According to DFT-HSE06, monoclinic F1 Mn1 S5 (C2, monoclinic) (remark: doubtful: it includes the strain energy of another functional's geometry) has a formation energy per atom of -0.41 eV/atom. At the DFT-r2SCAN level, V2Mn3Au (P63/mmc) shows a formation energy per atom of 0.28 eV/atom.